* clean Rh(111), band of the symmetric Rh-Ti stretch of Ti bonded to two Cl and four Rh (mixed with the symmetric Ti-Cl stretch of Cl bonded to Rh and Ti; one mode per cell) at the reacting site after the step TiCl3* → TiCl2* + Cl* (earlier: TiCl4 dissociates at its bond to Cl), cell covering 1.0 square nanometres: PBEsol (remark: such values missed their lab check in r2SCAN+rVV10; the product may have lower forms) harmonic vibrational frequency 334 1/cm